With r2SCAN-D4/SMD//B3LYP-D4, we obtain for Ge-O bond cleavage in Ge(OH)$_{3}$-OGe(OH)$_{3}$ by (COOH)2(aq), with Ge(OH)$_{3}$-OGe(OH)$_{3}$ as a model cluster for GeO$_{2}$ (plus 3 explicit H2O, etchant conc. 1 M, proceeding associatively) (remark: this method missed its lab check; the vibrations don't confirm a saddle) a Gibbs energy of the sixth transition state relative to the separated reactants (Ge-O breaks, 25 °C) of 20.7 kJ/mol.